(11-20)-oriented Ga₃InO₉Y₂ surface in P6₃cm; DFT (r2SCAN); surface energy 0.90 J/m²
(11-20)-oriented Bi₆O₁₂Te surface in R-3; DFT (r2SCAN); surface energy 0.27 J/m²
cubic perovskite BaSiO3 in Pm-3m, (211) surface; DFT (r2SCAN) (remark: perhaps lowered by a distortion); surface energy 0.48 J/m²
(2 1 0)-oriented CoPaPb surface in F-43m, NM calculation; DFT (r2SCAN) (remark: perhaps lowered by a distortion); surface energy 1.28 J/m²
(11-23)-oriented Cu₃SbSn₂ surface in P6₃/mmc; DFT (r2SCAN); surface energy 0.81 J/m²
yttrium disilicate (Y₂Si₂O₇) in Fd-3m, (1 0 0) surface plane; DFT (r2SCAN); surface energy 1.26 J/m²
(0 1 0)-oriented Bi₃LaTe₆ surface in C2/m; DFT (r2SCAN); surface energy 0.20 J/m²
CuGaGeSiP4 in I-4, (100) surface; DFT (r2SCAN); surface energy 1.08 J/m²
(1 0 1)-oriented B₂Cs₂KO₆Sc surface in P2₁; DFT (r2SCAN); surface energy 0.34 J/m²
(0 0 1)-oriented BrCa₂NaPbSe₃ surface in Pmmm; DFT (r2SCAN); surface energy 0.28 J/m²
Cu2HgSiTe4 in I-4, (101) surface; DFT (r2SCAN) (remark: may be polar); surface energy 0.38 J/m²
CaSnBi2 in I-42d, (103) surface; DFT (r2SCAN) (remark: perhaps lowered by a distortion); surface energy 0.22 J/m²
(0 1 3)-oriented CY₃ surface in Immm; r²SCAN+rVV10; surface energy 1.18 J/m²
Hf2BAs in P63/mmc, (0001) surface; DFT (r2SCAN); surface energy 2.12 J/m²
SrGa2TiN4 in P3121, (0001) surface; DFT (r2SCAN); surface energy 1.50 J/m²
(1 1 0)-oriented Hg₂O₅W surface in P1; DFT (r2SCAN) (remark: perhaps lowered by a distortion); surface energy 0.41 J/m²